Ru<sub>2</sub>Al<sub>3</sub> (I4/mmm, no. 139), vacancy-mediated migration of Na, Al-site substitutional–vacancy pair, vacancy also on the Al site
functional: r2SCAN
Bader charge on Na at the saddle point: 0.72 e
transition-state sodium magnetic moment: 0 μB
defect relaxation volume in the saddle-point configuration: -1.3 Å³
closest Na-Ru contact in the saddle-point configuration: 2.60 Å
closest Na-Al contact in the saddle-point configuration: 2.61 Å

alpha-tin monoxide (P4/nmm, no. 129), Na-for-Sn substitution next to an Y-for-Sn substitution (Na<sub>Sn</sub>–Y<sub>Sn</sub>), charge 0, atom: Na with 4 O at 2.30 to 2.35 Å, part of the defect
functional: r2SCAN
net Bader charge on Na in the ground state: 0.87 e

cuprous oxide (Cu<sub>2</sub>O) (Pn-3m, no. 224), Na-for-Cu substitution next to a Zn-for-Cu substitution (Na<sub>Cu</sub>–Zn<sub>Cu</sub>), charge -1, atom: Na with 4 O at 2.16 to 2.48 Å, part of the defect
functional: r2SCAN
net Bader charge on Na in the ground state: 0.85 e

an extra Na atom in amorphous HfAl2O5, charge +1, mean over cells
functional: r2SCAN
remark: a learned potential made the glass
Bader charge of Na at the start of migration: 0.88 e
N↑ − N↓ in the initial state of migration: 0.0 μB
d<sub>min</sub>(Na–X), X = any atom, migration initial state: 2.25 Å
E<sub>strain</sub> of the glass (initial state of migration): -0.29 eV